Simulation summary

Q: What does r²SCAN+U give for Tl$_3$CuF$_6$ (space group No. 139)?
A: The nearest neighbours (Cu–F) is 1.93 Å and the nearest neighbours (Tl–F) is 2.31 Å.